Calculated properties

Crystal, Symmetry, experimental value, Theory, Remark, Formation energy per atom [eV atom⁻¹]
LiN3, R-3m, LiN3 (C2/m): formation enthalpy 10.8 kJ/mol (298 K), SevenNet-l3i5+D3(BJ) (machine-learned potential), -, -0.3
tetragonal RuCoGa2, P4/mmm, -, GGA-PBEsol, -, -0.3
B2NP, P-4m2, -, PET-OMAD-S (machine-learned potential), -, -0.4
hexagonal MoGe, P-6m2, -, r²SCAN, -, -0.1
hexagonal SnCu2Sb, P-6m2, -, GGA-PBEsol, -, 0.0
tetragonal Mo2PtCu, P4mm, -, SCAN, doubtful: it includes the strain energy of another functional's geometry, 0.0
A15 Nb3Ga, -, -, GGA-PBEsol, -, -0.2
tetragonal HfTaNb2C4, P4/mmm, -, GGA-PBEsol, -, -0.7
TiWMoC2, R3m, -, PET-MAD-S 1.6 (machine-learned potential), -, -0.3
cubic ordered YSb0.25P0.75, Pm-3m, -, GGA-PBEsol, -, -1.5
L12 ScGa3, Pm-3m, -, GGA-PBE, -, -0.5
trigonal HfNbC2, P-3m1, -, DFT-LDA, doubtful: it includes the strain energy of another functional's geometry, -0.4